Formula	Case	Theory	Remark	Result
thermal ALD of Ru on Ru(10-15) from Ru(acac)3, then O2	doses: 10 Pa for 2 s then 100 Pa for 10 s, with 5 s purges, acac: acetylacetonate	a mean-field microkinetic model on r2SCAN+rVV10//rev-vdW-DF2 (worse than guessing on published processes)	this model missed its lab check; every site acts as a step edge in the model; the precursor already loosens a ligand as it lands; the model has no sink for the precursor's carbon, so any that stays limits growth; saturation is unsure, as dense layers rebuild the surface	minimum temperature of the ALD window, scanned from 50 to 400 °C 150 °C
rhodium thermal ALD on Rh(111), precursor RhCl3, second reactant NH3, third reactant H2	doses: 10 Pa for 2 s then 100 Pa for 10 s then 100 Pa for 10 s, with 5 s purges	a mean-field microkinetic model on RPBE//rev-vdW-DF2 (worse than guessing on published processes)	this model missed its lab check	minimum temperature of the ALD window, scanned from 50 to 400 °C 50 °C; upper temperature limit of the ALD window (scanned from 50 to 400 °C) 150 °C